Calculations on CsAuO2 (I-42d) with r²SCAN yield a crystallographic density Dx of 5.67 g/cm3, an energy relative to competing phases of 39 meV per atom and a cohesion energy of 3.31 eV/atom. With r²SCAN, we obtain for triclinic Hf2Ta2O9 (P-1, no. 2) a formation energy per atom of -3.4 eV/atom. Calculations on tetragonal K3O(N3) (P4/mmm, no. 123) with r2SCAN+rVV10 yield a crystallographic density Dx of 2.00 g/cm3, an energy relative to competing phases of 77 meV per atom and a cohesion energy of 3.44 eV/atom. Calculations on tetragonal LaIr4B4 (P4_2/n, no. 86) with GGA-PBE yield a net spin moment of 0.0 μB per atom. With r2SCAN+U, we obtain for cubic CsCoI3 (Pm-3m, no. 221) (remark: the magnetic order is undecided) a net spin moment of 0.0 μB per atom. With r²SCAN, we obtain for rhombohedral La2Cu9Ga8 (R-3m, no. 166) a crystallographic density Dx of 7.99 g/cm3, an energy relative to competing phases of 63 meV per atom, a cohesion energy of 3.75 eV/atom and a DOS(EF) of 0.34 per eV per atom. Calculations on trigonal CoTeI (P3m1, no. 156) with r2SCAN+rVV10 yield a formation energy per atom of -0.1 eV/atom. With r²SCAN, we obtain for hexagonal Ti3Fe3GeAs2 (P-62m, no. 189) a net spin moment of 0.0 μB per atom. Calculations on cubic strontium chromite (SrCrO3) (Pm-3m, no. 221) with r2SCAN+U yield an average volume per atom of 11 Å³ per atom. Calculations on TiNi4Si (Pmn21) with r²SCAN yield an average volume per atom of 11 Å³ per atom. Calculations on monoclinic Ra2SrUO6 (P2_1/c, no. 14) with r²SCAN yield a crystallographic density Dx of 8.04 g/cm3, an energy relative to competing phases of -50 meV per atom and a cohesion energy of 6.01 eV/atom. In experiments on CsB3O5 (P212121), the optical gap is 7.42 eV (absorption edge). With HSE, we obtain for orthorhombic cesium triborate (CsB3O5) (Fdd2, no. 43) a calculated Eg^dir of 6.54 eV.